Computed values

AuCu3-type YTl3(111) surface (Pm-3m), 10.8 Å thick film; LDA; work function 4.08 eV
ordered In0.5Ga0.5S (I4/mcm), neutral interstitial sulfur (S_i), 32-atom host supercell; r2SCAN; density of states within about 0.4 eV of the Fermi level 0.097 states/eV per atom
CaCu2O3 (Pmmn), Mg substituting for Cu, 1 in 16; r2SCAN+SOC; density of states within about 0.4 eV of the Fermi level 0.288 states/eV per atom
TaW3Mo2N6 (Cm); HSE12s; density of states within about 0.4 eV of the Fermi level 0.408 states/eV per atom
ordered Ge0.125Si0.875 (C2/m), phosphorus-for-germanium substitution (P_Ge), sublattice concentration 1/6; r2SCAN (remark: doubtful: the cells may differ in a second way, such as a distortion that only some of them made, so their differences needn't come from the stated change); calculated widest gap near the Fermi level 0.546 eV
Cs3KV4N8 (P-4m2); HSE06; energy of mixing from CsVN2 and KVN2 in the Fd-3m structure -1.949 meV/atom
2H-YCuO2 (P6_3/mmc), germanium-for-copper substitution (Ge_Cu), sublattice concentration 1/8; PBEsol; substitution energy 0.54 eV
K2TiO3 (Cmcm), vanadium-for-titanium substitution, sublattice concentration 1/6; PBEsol+U; net spin moment of the cell 1 μB; largest spin moment on one atom 1.000 μB
Mg3Cd2Zn2O7 (Cm), neutral cadmium on the zinc site (Cd_Zn) (site 2 of 2), 42-atom host supercell, chemical potentials taken from the elemental phases; BEEF-vdW (remark: doubtful: it includes the strain energy of another functional's geometry); formation energy 1.36 eV
Co2Ni2Cu (P-3m1); PBEsol; lowest optical phonon at the zone centre (negative if imaginary) 90.28 cm⁻¹
BaMgAgGa (R3m), neutral magnesium on the silver site (Mg_Ag), 32-atom host supercell; r2SCAN; density of states within about 0.4 eV of the Fermi level 0.595 states/eV per atom
Ag2Cu3 (P42/m); LDA; density of states within about 0.4 eV of the Fermi level 0.274 states/eV per atom
H6CdI2C2N2O2 (P-1), neutral vacant iodine site (Va_I), 30-atom host supercell; PBEsol+D3(BJ); net spin moment of the cell 1 μB; largest spin moment on one atom 0.213 μB
Ni2Sn3, (0001) film, about 11 Å thick; HSE12; calculated band gap 0.00 eV
KNaLaNbO5 (P4/nmm), molybdenum-for-niobium substitution (Mo_Nb), sublattice concentration 1/4; r2SCAN; substitution energy 3.10 eV
Rb2LiIrH6(11-20) surface (P-3m1), 11.8 Å thick film; r2SCAN; surface energy 0.35 J/m2
Y2ZrP3(100) surface (I4/mmm), 9.7 Å thick film; LDA; density of states within about 0.2 eV of the Fermi level 0.271 states/eV per atom
BaPdSn3 (I4mm), neutral palladium on the tin site (Pd_Sn) (8-fold site), 25-atom host supercell, chemical potentials taken from the elemental phases; PBEsol; formation energy 0.74 eV
Y2Ir3Zn (R-3m); r2SCAN; density of states within about 0.4 eV of the Fermi level 0.668 states/eV per atom
CoNiInSb (Pmma); HSE06; density of states within about 0.4 eV of the Fermi level 0.351 states/eV per atom; spin polarisation near the Fermi level 4.29 %; largest spin moment on one atom 1.686 μB
CaMg6Zn6(10-11) surface (P6/mmm), 4.2 Å thick film; PET-OMAD-S (machine-learned potential); surface energy 0.88 J/m2
Ta3W2Mo(100) surface (P2/m), 8.4 Å thick film; vdW-DF3-opt2 (remark: doubtful: it includes the strain energy of another functional's geometry); surface energy 3.48 J/m2
MgAgCl3 (R-3), neutral Ag vacancy, 40-atom cell, from the pure elements; TM (remark: doubtful: it includes the strain energy of another functional's geometry); formation energy 0.78 eV
MgCd7O8 (P3m1), Cu substituting for Cd (site 1 of 3), 7.14% Cu; r2SCAN; net spin moment of the cell 1.062 μB; largest spin moment on one atom 0.697 μB
CaPdSeO6(11-20) surface (P312), 5.0 Å thick film; HISS (remark: doubtful: it includes the strain energy of another functional's geometry); surface energy 1.27 J/m2
RbKSr2I6 (R3), Te substituting for I (site 1 of 2), 1 in 18; r2SCAN; net spin moment of the cell 1 μB; largest spin moment on one atom 0.701 μB
ZrF4 (Ccce), sheet, 2 layers; LDA; ionization potential 10.18 eV
TaPtSSe3 (P3m1); r2SCAN+D3(BJ); lattice constant a 3.567 Å; lattice constant c 11.77 Å
AgCu6 (Immm), (100) surface, 6.6 Å film; HISS; work function 4.19 eV
Pd2SnSe3 (P-3m1); PBEsol; lowest optical phonon at the zone centre (negative if imaginary) 72.86 cm⁻¹
Co2CuAl2 (I4/mmm); r2SCAN (remark: doubtful: it includes the strain energy of another functional's geometry); formation energy -0.27 eV/atom
W3MoSi8 (Cmmm), As substituting for Si (next to 1 Mo, 5 Si and 4 W), 1 in 16; optB88-vdW; density of states within about 0.4 eV of the Fermi level 0.171 states/eV per atom